Simulation summary

[hybrid DFT (HSE06)] RbNbCl6 (R-3, rhombohedral), under 8 GPa pressure: theoretical smallest direct gap = 3.222 eV